formula, symmetry, system, theory, remark, strain along the (110) plane normal [%]
Y2SeO6, I-42m, -2% biaxial strain in the (110) plane, r²SCAN, -, 1.555
Ta3B2, "P4/mbm, no. 127", -4.5% biaxial strain parallel to (110), r²SCAN, -, 3.189
rock-salt terbium monotelluride, -, +1% biaxial strain parallel to (110), PBEsol, "doubtful: the cells may be in different spin or electronic states, so their differences needn't come from the stated change", -1.042
alpha-WB, I41/amd, +0.5% biaxial strain in the (110) plane, r²SCAN, -, -0.292
chalcopyrite cadmium germanium arsenide, -, -1.5% biaxial strain parallel to (110), PBEsol, -, 1.189
WRuCu, "I4mm, no. 107", -2% biaxial strain parallel to (110), r²SCAN, -, 1.299
V5Al4, "I4/mmm, no. 139", -0.5% biaxial strain parallel to (110), r²SCAN, -, 0.393
Ti4PtGa, I422, +1.6% biaxial strain in the (110) plane, r²SCAN, -, -2.384